Within HISS, In_Hf defect near the interface between amorphous HfO2 and the amorphous In2O3 beneath it (z = 1.3 Å into a-HfO2 (z = 0 at interface 1), bonding neighbors: 6 O) (remark: one site in one model; a metastable level in HSE06; not converged with the cell's size; the same calculation in HSE06 missed its lab check) is found to have an ε(0/-1) − E_VBM, a-In2O3 of 1.55 eV. An O atom (bonded to 2 In and 2 Zn; 2.83 Å from the defect) at an O vacancy (charge 0; the missing O was bonded to 2 In and 1 Zn; nearest metals Zn at 1.2 Å, In at 1.9 Å, In at 2.1 Å, Zn at 3.2 Å and Zn at 3.4 Å) in a-In-Zn-O (cation ratio In:Zn = 1:3) was studied in r²SCAN (remark: such values missed their lab check; a learned potential made the glass), where its ¹⁷O quadrupole coupling constant (C_Q) equals 4.11 MHz and its electric-field-gradient (EFG) asymmetry η equals 0.12.